Computed values

We ran r2SCAN+rVV10 on CdSnAs<sub>2</sub> (110) on Cu<sub>2</sub>O (110) and found that its shortest interatomic distance across the interface is 2.31 angstrom.